DFT results

rev-vdW-DF2 run on amorphous SiO2 with 4.1 F atoms/nm², band of the antisymmetric Si-F stretch of F bonded to Si (one mode per cell), cell covering 1.5 square nanometres (remark: not checked against measurements; one small patch, and a learned potential made the glass) finished: infrared band strength per cell for out-of-plane polarisation = 75 km/mol
HSE06 hybrid DFT run on ordered PbZr0.5Ti0.5O3 (space group R3m), substitutional cerium on the lead site, substitutional site 3a, coordination number 9 with O ligands, mean bond length at the site 2.77 Å finished: closest cerium–oxygen distance, charge state +2 = 2.17 Å, off-centre displacement of the Ce atom at charge +2 = 0.56 Å, closest cerium–oxygen distance, charge state +1 = 2.48 Å, off-centre displacement of the Ce atom at charge +1 = 0.09 Å, closest cerium–oxygen distance, charge state 0 = 2.37 Å, off-centre displacement of the Ce atom at charge 0 = 0.11 Å
HSE06 on r²SCAN geometries run on amorphous In2O3, In atom (bonded to 5 O at 2.07 to 2.33 Å), defect-free, quenched sample 1 (remark: such values missed their lab check, which had only other elements; a learned potential made the glass) finished: nuclear quadrupole interaction constant C_Q(¹¹⁵In) = -261 MHz
r²SCAN+rVV10 run on Hf(NMe2)4 adsorbed on bare β-Mo2N(001), coverage 0.69 per nm², intact (remark: this method missed its lab check; the surface is metastable, as it has a lower form) finished: Ead (negative values indicate attraction to the surface) = -4.11 eV
DFT (PBEsol) run on Pd3Si (space group Pnma), relaxed using the r2SCAN functional, c the shortest axis and b the longest finished: average carrier speed at the Fermi level = 4.68 ×10⁵ m/s
rev-vdW-DF2 run on the reaction CH2CHCH2* → CH2CCH2* + H* on Si-terminated MnP-type RhSi(011) (axes b < a < c) (remark: not checked against measurements) finished: energy of reaction with all species adsorbed separately = 0.42 eV
PBE0-D3(BJ)//ωB97X-D3(BJ) run on the gas-phase oxidative addition Ru(C2H5)Cp(CO) + H2 → RuH2(C2H5)Cp(CO) (remark: the same calculation in ωB97M-V missed its lab check on transition metals' reaction enthalpies; a species has a lower, rearranged form) finished: ΔH of reaction at 298 K = -28.5 kJ mol⁻¹
ωB97M-V/SMD//B3LYP-D4 run on the aqueous cleavage of the Si-N bond of Si(NHSiH3)3-NH2 (a cluster model of silicon nitride) by HF with H3PO4, 3 further explicit waters, etchant at 1 mol/L, its parts already together, associative path (remark: this method missed its lab check) finished: E_elec(RC) rel. to isolated reactants = -73.6 kJ mol⁻¹, electronic energy of the first transition state (Si-O bond formation) relative to the separated reactants = -67.9 kJ mol⁻¹, electronic energy of intermediate 1 (adduct) referenced to the infinitely separated reactants = -92.8 kJ mol⁻¹, second-step (H transfer) transition-state electronic energy relative to the reactants at infinite separation = -74.8 kJ mol⁻¹, Eel(INT2, adduct) − Eel(separated reactants) = -113.8 kJ mol⁻¹, electronic energy of the third transition state relative to the separated reactants (Si-F forms and 2 H transfers) = -76.7 kJ/mol
r²SCAN+rVV10 run on Si(100)-(2×1), with one F on each dimer atom, etch step (*Si)2(*SiF)Si• + CF4(g) → (*Si)2(*SiF)SiF + CF3(g) (the dangling bond taking F from CF4), 1.18 nm² cell finished: interatomic Si-F distance in the activated complex (bond made by the reaction) = 1.92 Å, fluorine-carbon distance in the transition-state geometry, for the bond that breaks = 1.72 Å, minimum possible magnitude of the TS imaginary frequency = 629 cm⁻¹
PBEsol on r²SCAN+rVV10 geometries run on substrate-free ZrO2 film 8 cation layers thick, cut parallel to the (112) plane of the tetragonal P42/nmc crystal, planes indexed using lattice constants 3.6, 3.6, 5.2 Å, after adsorption of 3 H2O on each face of the 37 Å² cell (remark: the same calculation in r2SCAN+rVV10 missed its lab check; it may have no barrier to the lower form; only metastable) finished: surface energy σ (mean of both faces, relative to the crystal and free H2O at 0 K) = -0.28 J/m2, adsorption energy per H2O relative to the bare film (negative if favorable) = -1.436 eV
r²SCAN ΔSCF on r²SCAN+rVV10 geometries run on bare Rh(111), F atom (bonded to Mo; F-Mo 1.85 Å) of intact adsorbed MoF6, coverage 1.01 per nm² (remark: not checked against measurements) finished: F 1s XPS chemical shift referenced to F bonded to Mo in the free MoF6 molecule after addition of the adsorbate-free surface's work function = -4.60 eV, initial-state contribution to the F 1s core-level shift relative to F bonded to Mo in gas-phase MoF6, with the work function of the adsorbate-free surface added = -1.96 eV, screening term in ΔEB(F 1s) relative to Mo-bound F in MoF6(g), with the adsorbate-free work function φ added to the Fermi-referenced EB = -2.64 eV
PBEsol ΔSCF on r²SCAN+rVV10 geometries run on AlN(10-10) (clean surface), O atom (in ClMoO2; bonded to Mo, and to Al of the surface) of the adsorbed product of the step MoO2Cl2 → MoO2Cl* + Cl*, at a coverage of 1.08/nm² (remark: not checked against measurements; the product may have lower forms) finished: O 1s core-level shift with respect to Mo-bound O in gaseous MoO2Cl2 = -2.68 eV
r2SCAN meta-GGA run on amorphous In-Ga-Zn-O (In:Ga:Zn = 3:1:1), O atom (neighbours Ga at 1.86 Å (which has 4 O), In at 2.12 Å (5 O), In at 2.37 Å (6 O); 2.2 Å from the defect) at an O vacancy (charge +2; the missing O was bonded to 2 In and 1 Ga; nearest metals Ga at 1.9 Å, In at 2.2 Å, In at 2.2 Å, In at 3.4 Å and In at 3.8 Å) (remark: such values missed their lab check; a learned potential made the glass; includes a lasting rearrangement of the glass) finished: C_Q(¹⁷O) = 4.90 MHz, electric field gradient asymmetry parameter = 0.56
ωB97M-V/C-PCM//B3LYP-D4 run on reaction of HCl with GeF(OH)3 in water to give HF and GeCl(OH)3, 1 M in pure H2O, no dissociation, no explicit solvent waters (remark: checked against only a few measurements) finished: ΔG at 25 °C = -2.9 kJ mol⁻¹
HSE06 hybrid DFT run on O vacancy near the interface of monoclinic HfO2(001) on amorphous SiO2, 6.2 Å into the amorphous SiO2 from interface 1, at a site bonded to 2 Si, Fermi level at the VBM of monoclinic HfO2, against O2 molecules (remark: one site in one model; includes a wider rearrangement of the stack; not converged with the cell's size; not checked against measurements) finished: formation energy of the +2 charge state = -2.58 eV
r²SCAN ΔSCF run on amorphous In-Ga-Zn oxide (In:Ga:Zn = 5:1:3), In atom (neighbours O at 1.99, 2.09, 2.15, 2.17 and 2.23 Å; nearest metal Zn at 2.93 Å; 2.33 Å from the defect) at an O vacancy (charge +2; the missing O was bonded to 3 In and 1 Zn; nearest metals In at 2.3 Å, In at 2.3 Å, Zn at 2.6 Å, In at 2.6 Å and In at 3.7 Å) (remark: not checked against measurements; a learned potential made the glass; without the cell's charged background, about 0.2 eV higher per unit of positive charge) finished: core-electron binding energy shift ΔCEBE of In 3d from the In mean in the defect-free film = 0.10 eV